PBEsol ΔSCF on r2SCAN geometries predicts that a F–vacancy defect pair (F_O–V_Sn) in α-SnO (charge -1, atom: O with 3 Sn at 2.10 to 2.12 Å, 2.4 Å from the defect) (remark: such values missed their lab check) has an O 1s core-electron binding energy shift (ΔCEBE) relative to the pristine lattice of -0.61 eV.

r2SCAN+rVV10 with HSE06 band edges predicts that Ba at the Ge position (Ba_Ge) in α-GeSe in Pnma, No. 62 (with the pure elements as reservoirs) (remark: not checked against measurements) has a midgap formation energy of -3.84 eV and a stable charge state q at midgap EF of 0.00 e.